DFT results

Formula; Space group; Case; Functional; Result
trigonal Hf₄MoSe₅Te₅; No. 156; -; r²SCAN+rVV10; density of states within about 0.4 eV of the Fermi level 0.334 states/eV per atom
monoclinic In₃TiSn₂O₆; No. 12; -; r2SCAN meta-GGA; density of states within about 0.4 eV of the Fermi level 0.160 states/eV per atom
Ti₃C₂Si MAX phase; -; strained +1.5% in shear between [112̄0] and [0001]; vdW-DF-cx; density of states within about 0.4 eV of the Fermi level 0.312 states/eV per atom
CsMnVF6; P-31m; -; DFT-LDA; "density of states within about 0.4 eV of the Fermi level 0.517 states/eV per atom; spin polarisation near the Fermi level 100 %; largest spin moment on one atom 4.210 μB"